Simulation summary

formula  symmetry  case  method  remark  E_vac − EF [eV]
tetragonal TaW4(100) slab  I4/m  17.8 Å film  HSE  -  4.37
CoNi3Cu2  P-3m1  (0001) surface, 12.2 Å film  GGA-PBEsol  -  5.32
ScPd2Ga  P63/mmc  (10-10) surface, 11.1 Å film  r2SCAN+D3(BJ)  -  3.73
L10 NiFe  P4/mmm  (110) surface, 8.7 Å film  optB86b-vdW  -  4.82
hexagonal NbCrP(10-10) slab  P-62m  5.5 Å film  HSE03  doubtful  3.98
BaMo3Te3  P63/m  (0001) surface, 9.1 Å film  r²SCAN  -  3.33
hexagonal Mg3Ga(11-20) slab  P-6m2  9.5 Å film  HSE  -  3.50
VAu3  P63/mmc  (0001) surface, 9.2 Å film  MS-PBEl  not the ground state  4.64
In3Se4  C2/m  (110) surface, 11.4 Å film  r²SCAN  -  4.56
orthorhombic FePt3Cu2(010) slab  Cmmm  5.8 Å film  HSE  -  4.99
AuSn5P4  I4/mmm  (100) surface, 3.9 Å film  LDA  -  4.81
tetragonal BaAu2(110) slab  I41/amd  6.3 Å film  EV93  -  2.41
tetragonal Sc4Ru3Si(110) slab  P4/mmm  11.4 Å film  GGA-PBEsol  -  4.19
SrNiAgGe  P4/nmm  (100) surface, 5.9 Å film  vdW-DF3-opt2  -  3.07
MgNi2In4  R-3m  (10-11) surface, 3.7 Å film  HSE12s  -  4.00
MgTi2Ir2  P4/mbm  (101) surface, 10.9 Å film  GGA-PBEsol  -  3.85
tetragonal IrRh4(110) slab  I4/m  4.2 Å film  LDA  -  4.65
rhombohedral Mg4PdZn2(0001) slab  R-3m  14.4 Å film  BEEF-vdW  -  3.59
Heusler ScAu2Al(110) slab  -  11.5 Å film  vdW-DF-cx  -  3.81
monoclinic TiMo4S8Se2  Cm  isolated sheet, 2 layers  HSE06+D3(BJ)  doubtful  5.90
tetragonal Zr4Ru(110) slab  I4/m  11.0 Å film  rev-vdW-DF2  -  3.79
YPt2Ga  -  (10-10)-oriented slab, about 11 Å thick (on the ordered crystal's own axes), with Ni for the outermost Pt  HSE  -  3.36
orthorhombic LaCoGe2(001) slab  Cmcm  8.4 Å film  HISS  doubtful: the k-mesh, or the interpolation on it, may be too coarse  3.96
rhombohedral Y4Zn3Al(10-10) slab  R-3m  7.2 Å film  r2SCAN+D3(BJ)  -  3.34